Cs2NaZnF6 (space group #225), under biaxial strain of +1% in the (111) plane | DFT-LDA (remark: doubtful: the average over energy may be far from the value at the Fermi level itself, and can even change the other way) | electronic DOS in a window of about ±0.2 eV centered on the Fermi energy: 0.965 states/eV per atom
In2AgAu3Sn3 (space group #156), +6.75% shear, axes [11-20] and [0001] | r2SCAN meta-GGA (remark: doubtful) | electronic DOS in a window of about ±0.2 eV centered on the Fermi energy: 0.306 states/eV per atom
Ag7In (space group #225) | DFT (PBEsol) | electronic DOS in a window of about ±0.2 eV centered on the Fermi energy: 0.206 states/eV per atom
MoW2Se3Te3 (space group #156) | r²SCAN+rVV10 | electronic DOS in a window of about ±0.2 eV centered on the Fermi energy: 0.337 states/eV per atom
CaScIn6 (space group #123) | r2SCAN meta-GGA | electronic DOS in a window of about ±0.2 eV centered on the Fermi energy: 0.499 states/eV per atom
Zr3MoC4 (space group #139) | HSE06 hybrid DFT | electronic DOS in a window of about ±0.2 eV centered on the Fermi energy: 0.284 states/eV per atom | G_VRH: 195.7 GPa | modulus of elasticity (Hill average): 471.9 GPa | elastic stiffness constant C11: 566.0 GPa | elastic stiffness constant C12: 115.4 GPa | elastic stiffness constant C13: 122.0 GPa
Pd3Cu2In2 (space group #12) | PBEsol+SOC | electronic DOS in a window of about ±0.2 eV centered on the Fermi energy: 0.359 states/eV per atom
Co3Pt2Cu (space group #12) | optPBE-vdW | electronic DOS in a window of about ±0.2 eV centered on the Fermi energy: 0.862 states/eV per atom | spin polarisation of the electronic states near the Fermi level: -62.40 % | largest local spin magnetic moment μ_spin: 1.797 μ_B
Cu6InSn (space group #187) | DFT-LDA | electronic DOS in a window of about ±0.2 eV centered on the Fermi energy: 0.291 states/eV per atom
La2Ni3MnGe4 (space group P-4m2) | PBEsol+SOC | electronic DOS in a window of about ±0.2 eV centered on the Fermi energy: 0.621 states/eV per atom | largest local spin magnetic moment μ_spin: 3.126 μ_B | highest atom-resolved orbital moment mL in absolute value: 0.015 μ_B
RbRuTe2 (space group #15), under an applied pressure of 1.5 GPa | r2SCAN meta-GGA | electronic DOS in a window of about ±0.2 eV centered on the Fermi energy: 0.604 states/eV per atom
NbSn2Se2S4 (space group C2/m), +1.5% biaxial strain in the (001) plane | rVV10 | electronic DOS in a window of about ±0.2 eV centered on the Fermi energy: 0.342 states/eV per atom | strain energy per atom: 2.735 meV per atom | half-trace of the in-plane stress tensor (compression negative): 1.166 GPa
V2Mo5 (space group #12) | HSE06 hybrid DFT | electronic DOS in a window of about ±0.2 eV centered on the Fermi energy: 0.421 states/eV per atom | G_VRH: 114.2 GPa | modulus of elasticity (Hill average): 300.4 GPa | Voigt-Reuss-Hill Poisson ratio ν_VRH: 0.315 | longitudinal sound velocity vl (polycrystalline): 6.697 km s⁻¹ | vt (polycrystal): 3.484 km s⁻¹
V4Re5 (space group #139) | GAM | electronic DOS in a window of about ±0.2 eV centered on the Fermi energy: 0.609 states/eV per atom
Ta4VPd (space group #38), +3% strain applied along the [100] axis | rSCAN | electronic DOS in a window of about ±0.2 eV centered on the Fermi energy: 0.918 states/eV per atom
YFeIrSi2 (space group #119), under biaxial strain of +2% in the (001) plane | MN12-L | electronic DOS in a window of about ±0.2 eV centered on the Fermi energy: 0.370 states/eV per atom